Simulation summary

Calculations on TiRhCu (No. 15) (+4.5% biaxial strain in the (010) plane) with DFT-r2SCAN yield a minimum optical phonon frequency ω_min at the Γ point (imaginary modes negative) of 26.92 cm-1.
Calculations on MoAlGe (No. 153) (on the lattice of MoSiGe) with MACE-MPA-0 (machine-learned potential) yield a minimum optical phonon frequency ω_min at the Γ point (imaginary modes negative) of 105.4 cm-1.
With PET-OMat-S (machine-learned potential), we obtain for Mg3ZnSe2Te2 (No. 160) (on the lattice of Cd3ZnSe2Te2) a minimum optical phonon frequency ω_min at the Γ point (imaginary modes negative) of 33.93 cm-1.
With DFT-PBEsol, we obtain for Ni5PtB6 (Cm) a minimum optical phonon frequency ω_min at the Γ point (imaginary modes negative) of 132.8 cm-1.
With DFT-r2SCAN, we obtain for Co2MnNiB2 (No. 42) (+1.5% shear strain between [001] and [100]) a minimum optical phonon frequency ω_min at the Γ point (imaginary modes negative) of 143.9 cm-1.
With PET-MAD-S 1.6 (machine-learned potential), we obtain for tetragonal PtS a minimum optical phonon frequency ω_min at the Γ point (imaginary modes negative) of 106.9 cm-1.
With DFT-PBEsol, we obtain for MgHgS2 (No. 166) a minimum optical phonon frequency ω_min at the Γ point (imaginary modes negative) of 82.90 cm-1, a ⟨ε_∞⟩ of 6.035, a direction-averaged n(0) of 2.457 and an optical birefringence (extraordinary minus ordinary) of 0.909.
Calculations on LiScSn2O6 (No. 146) (+2.4% uniaxial strain along [0001], other dimensions held) with PET-OMat-S (machine-learned potential) yield a minimum optical phonon frequency ω_min at the Γ point (imaginary modes negative) of 126.8 cm-1.
With MACE-MPA-0 (machine-learned potential), we obtain for Ru3CuAl2 (No. 123) a minimum optical phonon frequency ω_min at the Γ point (imaginary modes negative) of 114.7 cm-1.
With DFT-r2SCAN, we obtain for Sn3SiGe4 (No. 38) (-0.5% biaxial strain in the (100) plane) a minimum optical phonon frequency ω_min at the Γ point (imaginary modes negative) of 44.50 cm-1.
Calculations on beta-WB (+1.2% uniaxial strain along [010]) with HISS yield a minimum optical phonon frequency ω_min at the Γ point (imaginary modes negative) of 158.9 cm-1.
With MACE-MPA-0 (machine-learned potential), we obtain for Ca4BiTe2Br (No. 139) (at 1 GPa) a minimum optical phonon frequency ω_min at the Γ point (imaginary modes negative) of 54.45 cm-1.
With DFT-PBEsol, we obtain for Nb3Cr (Immm) a minimum optical phonon frequency ω_min at the Γ point (imaginary modes negative) of 168.0 cm-1.
Calculations on Mg3CdO4 (No. 123) with DFT-r2SCAN yield a minimum optical phonon frequency ω_min at the Γ point (imaginary modes negative) of 117.7 cm-1.
With SevenNet-l3i5 (machine-learned potential), we obtain for Li5HBr3F (Cm) a minimum optical phonon frequency ω_min at the Γ point (imaginary modes negative) of -284.5 cm-1.
Calculations on BaBiO3 (No. 146) with DFT-HSE06 yield a minimum optical phonon frequency ω_min at the Γ point (imaginary modes negative) of 87.03 cm-1.